clean (0001) surface of cobalt, surface Co atom (bonded to 9 Co, and to S of the adsorbate; 0.1 Å above the adsorbate-free surface's top heavy atom; one of 2 alike) beside intact adsorbed MeSH, coverage 1.19 per nm² by PBEsol ΔSCF on r²SCAN+rVV10 geometries (remark: its lab check passed, but had no case like this; its calibration, in a metal, may not carry over; at best metastable, as a reacted form is lower; about the mean of a spin-split line) → cobalt 2p3/2 electron binding energy below the Fermi level after calibration against a single experimental peak 778.23 eV
NaCl-type SnAs, r2SCAN structure by HSE06 → vF (Fermi-surface average) 16.4 ×10⁵ m/s
reaction N(CH3)2* + O* → CH3NCH2* + OH* on the Mo(110) surface by RPBE//rev-vdW-DF2 (remark: a lower path, on which other bonds change too, may exist) → activation energy relative to the separately adsorbed reactants 1.44 eV
Ga/Nb co-substituted Pca2₁ Hf0.5Zr0.5O2 (Ga on 12.5% of cation sites, Nb on 12.5% of cation sites), stress-free, one quasi-random Hf12Zr12Ga4Nb4O64 cell, lowest unconstrained path found for polarization reversal in 32 formula units by HSE06 on r²SCAN+rVV10 geometries (remark: the saddle is unconfirmed) → calculated band gap (at the transition state) 4.8 eV
gas-phase formation of SiH3SiCl3 and HCl from SiCl4 and SiH4 by silylation by CCSD(T)//ωB97X-D3(BJ) (remark: not checked against measurements) → ΔrH(298 K) 86.0 kJ/mol
freestanding ZrO2 membrane with (001) faces and 6 cation layers, derived from the monoclinic P21/c polymorph, with 3 H2O taken up on each face per 27 Å² cell by PBEsol on r²SCAN+rVV10 geometries (remark: the same calculation in r2SCAN+rVV10 missed its lab check) → surface energy per unit area (mean of both faces, relative to the crystal and free H2O at 0 K) -0.5 J/m2, integral adsorption energy per H2O, starting from the uncovered film (negative for exothermic uptake) -1.168 eV
gaseous GaMe(tBu), name: (tert-butyl)(methyl)gallium by ωB97M-V without VV10//ωB97X-D3(BJ) → total dipole moment 0.46 D
Mo(CO)6 adsorbed on Ir(111), with a quarter layer of O in fcc hollows (2×2), coverage 0.98 per nm², intact by r²SCAN+rVV10 (remark: partly dissociated, with a bond stretched by over 18%; at best metastable, as a reacted form is lower in r2SCAN+rVV10; a bond of the surface opens) → deformation energy of the substrate 3.24 eV, adsorbate contribution to the deformation energy 2.32 eV, adsorbate-surface interaction energy E_int at the adsorbed geometry -7.51 eV, dispersion component of the adsorption energy from the nonlocal correlation functional -0.74 eV
RhF5_ads on rhodium (111) by rev-vdW-DF2 (remark: this method missed its lab check) → adsorption energy (negative values indicate binding) -4.71 eV, E_form (ref. Rh(s), HF(g), H2(g)) 1.89 eV
Ga-Zn-O in the amorphous phase (Ga:Zn at. ratio 5:1), O atom (bonded to 1 Ga and 2 Zn; 2.83 Å from the defect) at an O vacancy holding one H (charge +1; as H on metal; the missing O was bonded to 3 Ga; nearest metals Ga at 1.7 Å, Ga at 1.8 Å, Ga at 2.2 Å, Ga at 3.5 Å and Ga at 3.5 Å) by HSE06 on r²SCAN geometries (remark: such values missed their lab check; a learned potential made the glass) → oxygen-17 quadrupolar coupling C_Q 4.94 MHz
SrPdIn4 [Cmcm], r2SCAN structure, axes a < c < b by r²SCAN + SOC → specific Sharvin conductance, (111) plane 0.480 ×10¹⁵ S/m²
gas-phase dissociative electron attachment e⁻ + ZnMe(Me-amd) → ZnMe + Me-amd⁻, Me-amd: N,N'-dimethylacetamidinato by r²SCAN-D4//ωB97X-D3(BJ) (remark: not checked against measurements) → thermodynamic energy threshold E_thr at 0 K 1.89 eV